MACE-MPA-0 (machine-learned potential) run on CrFeV₂ (Fm3̄m), in the V₂MoFe lattice finished: polycrystalline shear modulus in the Voigt-Reuss-Hill approximation = 79.00 GPa, VRH Young's modulus = 198.8 GPa, C11 = 260.8 GPa, C12 = 74.91 GPa, C44 = 70.86 GPa, ν_VRH = 0.258
GW (G₀W₀@HSE06) run on CdMgSe₆Zn₄ (P3m1) finished: calculated VBM–CBM gap = 2.44 eV
r2SCAN meta-GGA run on TiV15 (Pm-3m), on the lattice of TiNb15 (remark: doubtful) finished: density of states within about 0.4 eV of the Fermi energy = 1.331 states/eV per atom, spin polarisation of the electronic states near the Fermi level = 12.17 %, largest local spin magnetic moment μ_spin = 2.363 μ_B
SevenNet-0 (machine-learned potential) run on F₂HTl (P6₃/mmc) finished: C44 = 1.98 GPa, ν_VRH = 0.410, aggregate compressional wave velocity VP = 2.225 km s⁻¹, speed of sound (shear waves, polycrystal) = 0.869 km s⁻¹, elastic Debye temperature θD = 108.1 K
HSE06 hybrid DFT run on As₂BiCd₄K₄Sb (I4mm), in the K₄Mg₄As₂BiSb lattice finished: calculated VBM–CBM gap = 0.63 eV
SevenNet-0 (machine-learned potential) run on Ba₂Fe₃O₉Sr (P3̄m1), [112̄0]–[11̄00] shear strain: +1.5% finished: elastic strain energy = 0.390 meV per atom, τ_shear = 0.752 GPa
EV93 run on AlCu₂₁Ir₂ (P2/m) finished: density of states within about 0.4 eV of the Fermi energy = 0.372 states/eV per atom
r2SCAN meta-GGA run on AsCdInS (R3m) (remark: without LO-TO splitting) finished: highest-frequency Γ mode without LO–TO splitting = 275 1/cm
HSE06 hybrid DFT run on Br₃Np (P6₃/m), (0001) in-plane biaxial strain of +2.4% finished: calculated VBM–CBM gap = 3.31 eV
DFT-LDA run on Al₃As₆Ga₄Sb (R3m) (remark: doubtful: it includes the strain energy of another functional's geometry) finished: formation energy = -0.33 eV per atom
GLLB-SC run on SrBi2O6 (P-31m), at 7.5 GPa finished: me* = 0.49 m0
DFT (PBEsol) run on Ba5Bi2OS (P4/mmm) finished: elastic Debye temperature θD = 189.7 K
DFT-LDA run on WCrO6 (P4/nmm) finished: cell volume per atom = 13.1 Å³/atom
rVV10 run on BrCN (P4/nmm), at p = 1.5 GPa finished: cell volume per atom = 19.7 Å³/atom
r2SCAN meta-GGA run on double perovskite Ba₂LuO₆Ru, initial space group P1̄ (remark: not the ground state) finished: formation energy = -2.80 eV per atom
r2SCAN meta-GGA run on ordered Mg₀.₅Zn₀.₂₅Cd₀.₂₅O (P1), P1-type ordering (remark: doubtful) finished: hole conductivity effective mass (directional harmonic mean) = 1.310 m0
DFT (PBEsol) run on Pd₅SbTl (P4/mmm) finished: calculated VBM–CBM gap = 0.00 eV
DFT (PBEsol) run on AgTa (Pm3̄m), in the TaRu lattice finished: density of states within about 0.2 eV of the Fermi energy = 0.655 states/eV per atom, mean Fermi speed = 3.616 10⁵ m/s
PET-OMat-S+D3(BJ) (machine-learned potential) run on Pt₂S₂Se₄Zr (Cm) (remark: without LO-TO splitting) finished: highest-frequency Γ mode without LO–TO splitting = 355 1/cm
PET-OMAD-S (machine-learned potential) run on ordered K₀.₅Na₀.₅Zn₀.₅Cd₀.₅Sb₀.₅As₀.₅ (P3m1) finished: formation energy = -0.34 eV per atom
r2SCAN meta-GGA run on Au₄Ni₃ (Cm) finished: density of states within about 0.2 eV of the Fermi energy = 0.771 states/eV per atom, spin polarisation of the electronic states near the Fermi level = -58.86 %, largest local spin magnetic moment μ_spin = 0.657 μ_B
r2SCAN meta-GGA run on Cu₃Mo₄ (Fmmm), in the Mo₄Ag₃ lattice finished: calculated VBM–CBM gap = 0.00 eV
DFT (PBEsol) run on CrCu₂NZn (P4/mmm), (001) in-plane biaxial strain of -3% finished: lattice constant a = 3.761 Å, c = 3.813 Å, mass per unit volume = 7.958 g cm⁻³, average nearest-neighbor distance ⟨dNN⟩ = 2.042 Å, shortest Cr–X distance (X in the first shell) = 1.906 Å, first-shell Cr bond distance (max.) = 1.906 Å
mBJ run on ordered Zn₀.₅Cd₀.₅S₀.₅Se₀.₂₅Te₀.₂₅ (Amm2) finished: me* = 0.21 m0